Calculated properties

1. amorphous InGaZnO4 (cooled at 3 K/ps), Zn atom (bonded to 4 O; 2.99 Å from the defect) at interstitial H (charge -1; as H on metal; nearest metals Zn at 1.5 Å, Ga at 2.5 Å, Ga at 2.7 Å, In at 2.9 Å and Ga at 3.0 Å): HSE06 on r²SCAN geometries (remark: such values missed their lab check; a learned potential made the glass; usually not the lowest form at this charge; includes a lasting rearrangement of the glass) quadrupole coupling C_Q of ⁶⁷Zn 18.8 MHz